First-principles data

compound & space group & method & volume [Å³/atom] \\
\hline
Cu$_{2}$Se$_{2}$Sr & P$\bar{3}$m1 & WC & 20 \\
ScNi4Cu & F-43m & GGA-PBEsol & 12 \\
LiFeO3 & R-3 & MACE-MPA-0+D3(BJ) (machine-learned potential) & 10 \\
Ba$_{3}$BiNa$_{3}$Sb$_{2}$ & P$\bar{6}$2m & r²SCAN & 36 \\